Calculated properties

* reaction Hf(HI)N* → HfN* + HI* on Hf/N-terminated HfN(100): rev-vdW-DF2 (remark: freeing the products takes more than this barrier; the saddle is mainly another motion than the bond's breaking; a reactant or product has no intact minimum) Hf–I distance in the transition state, breaking bond 3.29 Å, magnitude of the TS imaginary frequency with the slab atoms held fixed 20 cm^-1, total net Bader charge of the adsorbed species in the TS geometry -0.47 e, ZPE difference between transition state and initial state 0.04 eV
* iodine transfer from adsorbed HfI3 to the Si-terminated HfSi(210) surface (b < c < a setting) to form adsorbed HfI2: rev-vdW-DF2 Hf–I distance in the transition state, breaking bond 4.19 Å, magnitude of the TS imaginary frequency with the slab atoms held fixed 25 cm^-1, total net Bader charge of the adsorbed species in the TS geometry -0.37 e, ZPE difference between transition state and initial state -0.01 eV